DFT results

- magnesium aluminum titanium nitride (MgAl$_2$TiN$_4$) in #164: r2SCAN bulk modulus B$_0$ 206 GPa
- zirconium vanadium antimonide (ZrVSb) in #129: r2SCAN V/N 19.3 Å^3/atom
- RhTeCl in #59: r2SCAN+D4 V/N 23.4 Å^3/atom
- rubidium chromium chloride (RbCrCl$_3$) in #140: PBEsol bandwidth W of the frontier d manifold 2.76 eV, largest transfer integral within the frontier d-band manifold 0.362 eV, spread in frontier d-orbital energies ε$_d$ 1.00 eV
- vanadium iron carbide (V$_2$FeC$_2$) in #63: r2SCAN magnetic moment per atom 0.39 μ_B/atom
- TiAs$_2$Se$_2$S$_3$ in #5: HSE06 calculated band gap 0.91 eV
- lithium mercury sulfide (Li$_{10}$Hg$_2$S$_7$) in #8: r2SCAN formation energy from the elements -1.23 eV/atom
- CrFeAlB2 in Cmcm: r2SCAN formation energy from the elements -0.34 eV/atom
- rubidium cadmium arsenide (RbCdAs) in #129: r2SCAN+rVV10 calculated density 5.24 g cm⁻³, ΔE vs. competing phases -97 meV per atom, cohesive energy per atom 2.28 eV/atom
- SiNH in #29: HSE06 calculated band gap 6.41 eV
- CaHo2S4 in Pnma: r2SCANh formation energy from the elements -2.47 eV/atom
- cesium aluminum fluoride (CsAl$_3$F$_{10}$) in #71, temperature: 300: self-consistent phonons (a learned potential corrected by r2SCAN+rVV10, on DFT's structure as the potential relaxed it when warm) σ^A (300 K, SCPH, r2SCAN-corrected MLIP, no zero-point motion) 0.21